PdPtSe₂Te₂ in #6
functional: PET-OMAD-S (machine-learned potential)
lowest optical phonon at the zone centre (negative if imaginary): 67.69 cm⁻¹

AuHf₂ in #139, ε_biax = +0.75% in the (001) plane
functional: PET-MAD-S 1.6 (machine-learned potential)
lowest optical phonon at the zone centre (negative if imaginary): 84.92 cm⁻¹

C₇PbSi₆ in #119
functional: PET-OMat-S (machine-learned potential)
lowest optical phonon at the zone centre (negative if imaginary): 88.09 cm⁻¹

Bi₂O₂Se (bismuth oxyselenide) in #139
functional: MS2
lowest optical phonon at the zone centre (negative if imaginary): 48.21 cm⁻¹

AlGaN₂ in #160
functional: PET-OMat-S (machine-learned potential)
lowest optical phonon at the zone centre (negative if imaginary): 178.7 cm⁻¹

Nb2WO6 in P42/mnm
functional: PET-OMat-S (machine-learned potential)
lowest optical phonon at the zone centre (negative if imaginary): 106.3 cm⁻¹

TaVSe5 in Pm
functional: PET-MAD-S 1.6 (machine-learned potential)
lowest optical phonon at the zone centre (negative if imaginary): 55.99 cm⁻¹

SnS (tin monosulfide) in #62, under uniaxial strain of -2% in the [001] direction
functional: SevenNet-l3i5 (machine-learned potential)
lowest optical phonon at the zone centre (negative if imaginary): 22.90 cm⁻¹

high quartz (silica), ε_biax = +1.5% in the (0001) plane
functional: PBEsol
lowest optical phonon at the zone centre (negative if imaginary): -35.65 cm⁻¹

CdCuO₈W₂ in #3
functional: PET-OMAD-S (machine-learned potential)
lowest optical phonon at the zone centre (negative if imaginary): 69.83 cm⁻¹

half-Heusler BiNiY in #216, ε_biax = +1.5% in the (001) plane
functional: PET-OMAD-S (machine-learned potential)
lowest optical phonon at the zone centre (negative if imaginary): 138.4 cm⁻¹

vacancy-ordered double perovskite Cs₂I₆Pd, under uniaxial strain of +1% in the [110] direction
functional: PBEsol
lowest optical phonon at the zone centre (negative if imaginary): 29.12 cm⁻¹

wurtzite cadmium telluride, under biaxial strain of +1% in the (0001) plane, other dimensions fixed
functional: Stillinger-Weber (force field)
lowest optical phonon at the zone centre (negative if imaginary): 53.17 cm⁻¹

Se₄TaW in #187
functional: rVV10
lowest optical phonon at the zone centre (negative if imaginary): 18.67 cm⁻¹

As₂CCa₂Sc₂ in #187
functional: PBE
lowest optical phonon at the zone centre (negative if imaginary): 75.23 cm⁻¹

CrMo₃N₂ in #12
functional: PET-OMat-S (machine-learned potential)
lowest optical phonon at the zone centre (negative if imaginary): 82.41 cm⁻¹